## Bi₂MnMgS₄Br₂ (C2/m, No. 12)
SCAN0 results
remark: not the ground state
calculated largest gap near EF: 3.193 eV
calculated HOMO-LUMO gap: 3.193 eV
largest single-site spin moment (m_max): 4.553 Bohr magnetons

## PdPt₃Co₄ (P4/mmm, No. 123), iron on the platinum site (Fe_Pt) (site 2 of 2), 16.7% Fe
DFT (PBEsol) results
DOS near EF (about ±0.4 eV): 1.147 states/eV per atom
spin polarization near the Fermi level: -56.36 %
cell spin magnetic moment: 19.45 Bohr magnetons
largest single-site spin moment (m_max): 2.785 Bohr magnetons

## MnMgTeSe (Pmm2, No. 25)
DFT (PBEsol) results
ρ_calc: 4.184 g/cm3
mean distance to the closest neighbouring atom: 2.585 Å
average nearest-neighbor distance around Te (CN = 4): 2.728 Å
average nearest-neighbor distance around Se (CN = 4): 2.561 Å

## SrCaSi (F-43m), neutral Sr vacancy, 24-atom cell
SOGGA results
remark: doubtful: the moment doesn't fit the electron count, so bands are partly filled on this k-mesh
cell spin magnetic moment: 1.569 Bohr magnetons
largest single-site spin moment (m_max): 0.070 Bohr magnetons

## ZrSSe (Pm), Nb substituting for Zr (next to 4 S and 2 Se), 1 in 8
RS-DDH results
calculated HOMO-LUMO gap: 0.000 eV

## Ti₃NbO₈ (Cm, No. 8), neutral titanium-site vacancy (V_Ti) (site 1 of 3), 36-atom cell
r2SCAN meta-GGA results
DOS near EF (about ±0.4 eV): 0.390 states/eV per atom

## PbSc (Pnma, No. 62)
HSE12s results
DOS near EF (about ±0.4 eV): 0.529 states/eV per atom

## SnCu₂Au₂ (I4mm, No. 107)
r2SCAN meta-GGA results
unit-cell edge length a: 3.414 Å
length of lattice vector c: 14.11 Å

## Nb₄N₅(110) slab (I4/m, No. 87), 4.8 Å film
PBEsol+DMFT results
maximum dynamically screened moment of a d shell in the paramagnetic state: 0.060 Bohr magnetons
highest instantaneous on-site magnetic moment of the d electrons: 1.582 Bohr magnetons
quasiparticle mass enhancement: 1.085

## beta-YbLaS₃, barium on the lanthanum site (Ba_La), 1 in 6
r2SCAN meta-GGA results
unit-cell edge length a: 3.986 Å
b: 12.64 Å
length of lattice vector c: 9.646 Å
average distance from the dopant site to its 8 nearest neighbors: 3.187 Å
ΔV/V (per-atom volumes): 1.148 %

## alpha-Li₂O, silicon on the oxygen site (Si_O), 1 in 16
SCAN results
remark: doubtful: it includes the strain energy of another functional's geometry
energy of substitution: 11.33 eV

## In4GeS3 (I4/mmm), (100) surface, 8.4 Å film
HSE06 hybrid DFT results
remark: doubtful: it includes the strain energy of another functional's geometry
surface energy γ: 0.32 J/m2

## CoFeLaB₂(100) slab (I4̄m2, No. 119), 5.4 Å film
MACE-MPA-0 (machine-learned potential) results
surface energy γ: 2.04 J/m2

## NiPd₄ (I4/mmm, No. 139)
r2SCAN meta-GGA results
unit-cell edge length a: 2.752 Å
length of lattice vector c: 18.75 Å
ρ_calc: 11.33 g/cm3
mean distance to the closest neighbouring atom: 2.644 Å
minimum distance between any two atoms: 2.573 Å

## Hf₄GePN₂(112̄0) slab (P6̄m2, No. 187), 8.2 Å film
DFT-LDA results
remark: doubtful: it includes the strain energy of another functional's geometry
surface energy γ: 2.19 J/m2

## AgAu₃Pd₃(101̄0) slab (P6₃/m, No. 176), 12.9 Å film
r2SCAN meta-GGA results
mean distance to the closest neighbouring atom: 2.754 Å
slab thickness d between the centres of the outermost atoms: 11.99 Å
minimum distance between any two atoms: 2.701 Å

## CaS₂C₂O₆F₆ (R3̄, No. 148)
HSE06+D3 results
calculated electronic band gap: 8.49 eV

## MgBaO₂ (P4/nmm, No. 129)
r²SCAN+D4 results
calculated smallest direct gap: 3.343 eV

## cubic TaKO₃, lithium on the tantalum site (Li_Ta), 1 in 8
PET-OMat-S (machine-learned potential) results
energy of substitution: 11.96 eV

## Hf3Ir5B2 (P4/mbm), Fe substituting for Ir (4-fold site), 1 in 20
r²SCAN+rVV10 results
remark: doubtful
energy of substitution: 0.60 eV

## Co₃Ir₂ (I4/mmm, No. 139)
HSE06 hybrid DFT results
remark: doubtful: it includes the strain energy of another functional's geometry
formation energy per atom: -0.05 eV/atom

## Zn₂Pd₄PtRuSc₈ (C2/m, No. 12)
HSE06 hybrid DFT results
V/N: 17.9 Å³/atom

## Al₂GaInP₄ (R3m, No. 160), neutral phosphorus-site vacancy (V_P) (next to 1 Al and 3 In), 32-atom cell
r2SCAN meta-GGA results
mean outward displacement of first-shell atoms from the defect site: -0.181 Å
maximum host-atom displacement: 0.314 Å

## Zr3Fe2Au (P4/mmm), (101) surface, 11.8 Å film
HSE06 hybrid DFT results
work function Φ: 3.62 eV

## ScRh3Si7 (R-3c), Ge substituting for Si (8-fold site), 1 in 28
r2SCAN meta-GGA results
energy of substitution: 0.45 eV

## RbSbS₂ (P1̄, No. 2), bismuth on the sulfur site (Bi_S) (site 1 of 4), 1 in 16
DFT (PBEsol) results
cell spin magnetic moment: 1 Bohr magnetons
largest single-site spin moment (m_max): 0.323 Bohr magnetons

## Ag6AsPO8 (R3)
DFT (PBEsol) results
median optical excitation energy: 5.741 eV
excess enthalpy over a mechanical mixture of R3c Ag₃PO₄ and R3c Ag₃AsO₄: 2.247 meV per atom
directional harmonic mean hole mass ⟨1/mh*⟩⁻¹: 2.646 m_e

## CuAg₂Co₅ (P3m1, No. 156)
DFT (PBEsol) results
DOS near EF (about ±0.4 eV): 0.868 states/eV per atom
spin polarization near the Fermi level: -59.86 %
largest single-site spin moment (m_max): 1.748 Bohr magnetons

## Y6Ni3PtAg6 (P-6)
r2SCAN meta-GGA results
ρ_calc: 7.779 g/cm3
mean distance to the closest neighbouring atom: 2.831 Å
unit-cell edge length a: 7.261 Å
length of lattice vector c: 7.256 Å
average nearest-neighbor distance around Pt (CN = 9): 2.891 Å
average nearest-neighbor distance around Ni (CN = 9): 2.839 Å

## Mn₂SrBaO₅ (P4/mmm, No. 123), zinc on the manganese site (Zn_Mn), 1 in 8
r²SCAN+rVV10 results
remark: not the ground state
DOS near EF (about ±0.4 eV): 0.145 states/eV per atom
spin polarization near the Fermi level: 99.24 %
cell spin magnetic moment: 27 Bohr magnetons
largest single-site spin moment (m_max): 3.419 Bohr magnetons

## Au₅Co, (101)-oriented film, about 11 Å thick ({331} on the underlying cubic axes)
HSE06 hybrid DFT results
net magnetic moment μ: 0.37 μB per atom

## NaPoSe₂(001) slab (I4₁/amd, No. 141), 11.9 Å film
r2SCAN meta-GGA results
calculated electronic band gap: 0.00 eV